Compound & Symmetry & Case & Theory & Result \\
\hline
TaZr$_2$Se$_6$ & - & neutral Ta vacancy defect (VTa) in a sheet, 36-atom simulation cell & GGA-PBEsol & density of states N(E) averaged over approximately E$_F$ ± 0.4 eV 0.269 states/eV per atom \\
In$_2$AuPd$_9$ & #123 & neutral In vacancy defect (VIn), 24-atom cell, chemical potentials of the pure elements & PET-OMAD-S (machine-learned potential) & formation energy E$_f$ 3.57 eV \\